Calculated properties

At the transition-state theory on r2SCAN+rVV10 level, the reaction Ru(tmm)(CO)3 → Ru(tmm)(CO)2* + CO (Ru(tmm)(CO)3 = tricarbonyl(trimethylenemethane)ruthenium) at a full inhibitor layer of 3-hexyne (bound by hexyne + H* → C6H11*; 2.7 per nm²), less one molecule per cell, on a-MoO3 surface (4.1 OH nm⁻²) representing the native oxide of molybdenum (1.46 nm² cell, gas at 10 Pa) (remark: not checked against measurements; an unconfirmed saddle; one patch of a glass that a learned potential made; with estimated vibrations) shows a log10(net TOF / s⁻¹) at 150 °C, without competing reactions of -14.9, a log10(net TOF / s⁻¹) at 250 °C, without competing reactions of -12.1 and a log10(net TOF / s⁻¹) at 350 °C, without competing reactions of -10.2.
At the transition-state theory on HSE06-D3(BJ)//r2SCAN+rVV10 level, the reaction [C6H6N]* + Ru(tmm)(CO)3 → [C6H6N]Ru(tmm)(CO)2* + CO (Ru(tmm)(CO)3 = tricarbonyl(trimethylenemethane)ruthenium) at a full inhibitor layer of aniline (bound by aniline + OH* → C6H6N* + H2O; 2.3 per nm²), less one molecule per cell, on hydroxylated ZrO2(-111) in the monoclinic phase, with 4.5 bridging OH/nm² (1.33 nm² cell, gas at 10 Pa) (remark: not checked against measurements; an unconfirmed saddle; the separated products may be too high; with estimated vibrations) shows a log10(net TOF / s⁻¹) at 150 °C, without competing reactions of -12.4, a log10(net TOF / s⁻¹) at 250 °C, without competing reactions of -9.8 and a log10(net TOF / s⁻¹) at 350 °C, without competing reactions of -8.2.
According to transition-state theory on optB88-vdW//r2SCAN+rVV10, the reaction Ru(tmm)(CO)3 → C7H5O3Ru* + H* (by C-H scission; Ru(tmm)(CO)3 = tricarbonyl(trimethylenemethane)ruthenium) at a full inhibitor layer of pyridine (bound by pyridine → C5H4N* + ½ H2; 4.7 per nm²), less one molecule per cell, on clean W(110) (1.48 nm² cell, gas at 10 Pa) (remark: not checked against measurements; assumes that the H is carried off; from a constrained structure, not a true saddle; the inhibitors move aside, over an unknown barrier; the top may be a constrained point on the way into the layer; with estimated vibrations) has a log10(net TOF / s⁻¹) at 150 °C, without competing reactions of -4.8, a log10(net TOF / s⁻¹) at 250 °C, without competing reactions of -4.5 and a log10(net TOF / s⁻¹) at 350 °C, without competing reactions of -4.3.
According to transition-state theory on HSE06-D3(BJ)//r2SCAN+rVV10, the reaction Si-H* + Ge2H6 → Si-GeH3* + GeH4 on Si(100)-(2×1):H with one H per dimer atom (1.18 nm² cell, gas at 10 Pa) (remark: r2SCAN+rVV10 missed its lab check on sticking probabilities; an upper limit; with estimated vibrations) has a log10(net TOF / s⁻¹) at 150 °C, without competing reactions of -21.8, a log10(net TOF / s⁻¹) at 250 °C, without competing reactions of -17.4, a log10(net TOF / s⁻¹) at 350 °C, without competing reactions of -14.5 and a log10(net TOF / s⁻¹) at 450 °C, without competing reactions of -12.3.
At the transition-state theory on optB88-vdW//r2SCAN+rVV10 level, the reaction Ru(EtCp)2 → C14H17Ru* + H* (by C-H scission, and then H2O leaves to the gas; Ru(EtCp)2 = bis(ethylcyclopentadienyl)ruthenium) at a full inhibitor layer of acetic acid (bound by AcOH + OH* → C2H3O2* + H2O; 5.7 per nm²), less one molecule per cell, on wz-CoO(0001) with 5.7 bridging OH nm⁻², as a model of the native oxide on cobalt (1.40 nm² cell, gas at 10 Pa) (remark: not checked against measurements; this method nearly closes the oxide's gap; with estimated vibrations) shows a log10(net TOF / s⁻¹) at 150 °C, without competing reactions of -16.6, a log10(net TOF / s⁻¹) at 250 °C, without competing reactions of -12.8 and a log10(net TOF / s⁻¹) at 350 °C, without competing reactions of -10.3.
At the transition-state theory on HSE06-D3(BJ)//r2SCAN+rVV10 level, the reaction [C7H18NO2Si]* + Ru(tmm)(CO)3 → [C7H18NO2Si]Ru(tmm)(CO)2* + CO (Ru(tmm)(CO)3 = tricarbonyl(trimethylenemethane)ruthenium) at a full inhibitor layer of (3-aminopropyl)triethoxysilane (bound by APTES + H* → SiC7H18NO2* + C2H6O; 1.4 per nm²) on amorphous SiO2 with 4.1 OH per 100 Å² of surface (1.45 nm² cell, gas at 10 Pa) (remark: not checked against measurements; an unconfirmed saddle; one patch of a glass that a learned potential made; other bonds change too; the slab has a lower form; with estimated vibrations) shows a log10(net TOF / s⁻¹) at 150 °C, without competing reactions of -15.1, a log10(net TOF / s⁻¹) at 250 °C, without competing reactions of -12.5 and a log10(net TOF / s⁻¹) at 350 °C, without competing reactions of -10.8.
At the transition-state theory on r2SCAN+rVV10 level, the reaction O-H* + Hf(NMe2)4 → O-Hf(NMe2)3* + HNMe2 (Hf(NMe2)4 = tetrakis(dimethylamido)hafnium) at a full inhibitor layer of iodoethane (bound by EtI → C2H5* + I*; 1.7 per nm²), less one molecule per cell, on amorphous HfO2 with 6.7 OH per 100 Å² of surface (1.19 nm² cell, gas at 10 Pa) (remark: not checked against measurements; one patch of a glass that a learned potential made; other bonds change too; with estimated vibrations) shows a log10(net TOF / s⁻¹) at 150 °C, without competing reactions of 4.1, a log10(net TOF / s⁻¹) at 250 °C, without competing reactions of 3.9 and a log10(net TOF / s⁻¹) at 350 °C, without competing reactions of 2.7.
At the transition-state theory on rev-vdW-DF2//r2SCAN+rVV10 level, the reaction Ru(PhEt)(Et-chd) → Ru(PhEt)* + Et-chd* (Ru(PhEt)(Et-chd) = (1-ethyl-1,4-cyclohexadiene)(ethylbenzene)ruthenium) at a full inhibitor layer of bis(dimethylamino)dimethylsilane (bound by SiMe2(NMe2)2 → SiC4H12N* + C2H6N*; 1.1 per nm²), less one molecule per cell, on TiN (100), bare (1.78 nm² cell, gas at 10 Pa) (remark: not checked against measurements; a by-product's leaving isn't counted; from a constrained structure, not a true saddle; its electronic state is in doubt; with estimated vibrations) shows a log10(net TOF / s⁻¹) at 150 °C, without competing reactions of 1.2, a log10(net TOF / s⁻¹) at 250 °C, without competing reactions of 0.7 and a log10(net TOF / s⁻¹) at 350 °C, without competing reactions of 0.3.